Calculated properties

Be2Ge2BiSb3 (C2), on the lattice of Be2Si2BiSb3; HSE06 hybrid DFT; theoretical direct band gap: 0.798 eV
trigonal Ti₃Se₂Te₄ (P-3m1); HSE03; DOS within ~0.2 eV of E_F: 0.330 states/eV per atom
trigonal hafnium niobium vanadium nitride HfNb₃V₂N₆ (P3m1); BEEF-vdW; formation energy: -1.1 eV/atom
tetragonal Ca₂AgCd intermetallic (P4/mmm); PET-OMat-S (machine-learned potential) (remark: without LO-TO splitting); top zone-centre optical mode: 181 cm^-1
orthorhombic Y₂PdCuAl₄ intermetallic (Amm2); optB86b-vdW; DOS within ~0.2 eV of E_F: 0.305 states/eV per atom
AgAuIn2 (Amm2); r2SCAN meta-GGA; DOS within ~0.2 eV of E_F: 0.291 states/eV per atom; Drude plasma energy ħω_p averaged over directions: 7.513 eV; mean ρ_0 × λ over crystal directions: 11.27 10⁻¹⁶ Ω m²
BiNbO4 (Pbcn); DFT (PBEsol); hole eff. mass (directional harmonic avg.): 1.014 m_0
cubic CoNi₃In₄ intermetallic (Im-3m); MACE-MPA-0 (machine-learned potential); bulk modulus B_0: 121 GPa
tetragonal Pt₂BaBAs (I4mm); r2SCAN+D3(BJ); formation energy: -0.6 eV/atom
trigonal Al₂InAs₂Sb (P3m1); PBEsol+D3(BJ) (remark: without LO-TO splitting); top zone-centre optical mode: 370 cm^-1
tetragonal PbLi₂GeTe₄ (I-42m); r2SCAN meta-GGA; theoretical direct band gap: 0.701 eV
monoclinic ordered BaLaAgSe₀.₅S₂.₅ (Cm), with the lattice vectors of Sr₂La₂Ag₂SeS₅; HSE06 hybrid DFT; theoretical band gap: 1.9 eV
tetragonal Hf₃Zn₂In intermetallic (P4/mmm); r2SCAN meta-GGA; volume per atom: 19 A^3/atom
rhombohedral Ba₂NCl (R-3m); PET-OMAD-S (machine-learned potential) (remark: without LO-TO splitting); top zone-centre optical mode: 307 cm^-1
rhombohedral ordered Mg₀.₇₅Zn₀.₂₅O (R-3m); PBEsol+U; theoretical band gap: 3.7 eV
tetragonal yttrium zirconium nitride YZrN₂ (P4/mmm); DFT (PBEsol); lowest zone-centre optic mode frequency (negative when imaginary): 202.5 cm^-1; ρ_ph(300 K) in the ab plane: 16.06 μΩ-cm; ρ_c (phonon-limited, 300 K): 14.94 μΩ-cm; electron-phonon coupling parameter: 0.504; electronic MFP λ_e (T = 300 K): 7.848 nm
rhombohedral hafnium tin selenide HfSn₂Se₆ (R-3), +1.2% uniaxial strain parallel to [11-20]; r2SCAN+D3(BJ); length of lattice vector a: 6.615 angstrom; cell length c: 18.74 angstrom; density ρ: 6.197 g/cm3; average nearest-neighbour interatomic distance: 2.701 angstrom; shortest bond length from Hf to its first coordination sphere: 2.697 angstrom; maximum first-shell bond length around hafnium: 2.712 angstrom
monoclinic In₂LuTe₂S₂ (Cm); r2SCAN meta-GGA; volume per atom: 28 A^3/atom
monoclinic HgIn₄SeTe₂ (P2/m), at 1 GPa; PET-MAD-S 1.6 (machine-learned potential); lowest zone-centre optic mode frequency (negative when imaginary): 35.05 cm^-1
monoclinic ordered Ga₀.₆₂₅Al₀.₃₇₅Sb₀.₈₇₅As₀.₁₂₅ (Pm); HSE06 hybrid DFT; formation energy: -0.3 eV/atom
orthorhombic B₃N₂P (Imm2); GFN1-xTB (tight binding); bulk modulus B_0: 272 GPa
cubic MgScIrNi intermetallic (F-43m); HSE06 hybrid DFT (remark: without LO-TO splitting); top zone-centre optical mode: 315 cm^-1
Hf4N2AsTe (P-6m2); BEEF-vdW; DOS within ~0.2 eV of E_F: 0.407 states/eV per atom
ZrCdAg2 (I-4m2); DFT (PBEsol); volume per atom: 18 A^3/atom
MgPb2SnSe2S2 (P2/m); BLYP (remark: doubtful); CBM effective mass: 0.17 m_0
tetragonal Ti₂W intermetallic (I4/mmm), under biaxial strain of -1.5% in the (001) plane; HSE06 hybrid DFT; volume per atom: 16 A^3/atom
MgHg2Zn2Se5 (I-4m2); DFT (PBEsol) (remark: without LO-TO splitting); top zone-centre optical mode: 309 cm^-1
hexagonal scandium copper silicide ScCuSi (P-62m); r2SCAN meta-GGA; density ρ: 4.902 g/cm3; average nearest-neighbour interatomic distance: 2.561 angstrom; length of lattice vector a: 6.383 angstrom; cell length c: 3.934 angstrom; mean Cu-site bond distance (CN = 4): 2.486 angstrom; vs lab value: density 4.85 g/cm³ (Fe2P type, X-ray density, X-ray powder diffraction), a = 6.426, c = 3.922 Å (Fe2P type, X-ray powder diffraction)
trigonal NiCu₃Ag₂ intermetallic (P-3m1); EAM (force field) (remark: without LO-TO splitting); top zone-centre optical mode: 260 cm^-1
tetragonal MnAl intermetallic (P4/mmm), at 10 GPa; BEEF-vdW; DOS within ~0.2 eV of E_F: 0.965 states/eV per atom; mean Fermi speed: 2.783 10⁵ m/s; spin polarization around the Fermi energy: -82.31 %; highest spin magnetic moment among all atomic sites: 1.821 Bohr magnetons; vs lab value: MnAl (τ, P4/mmm) at ambient pressure: ordered moment 1.94 μB (for Mn)
monoclinic ordered In₀.₂₅Ga₀.₇₅P₀.₂₅Sb₀.₇₅ (Cm); MACE-MPA-0 (machine-learned potential); formation energy: 0.0 eV/atom
monoclinic calcium magnesium nitride Ca₂MgN₂ (C2/m), ε_biax = +1% in the (001) plane, all other strains zero; AM05; theoretical band gap: 0.2 eV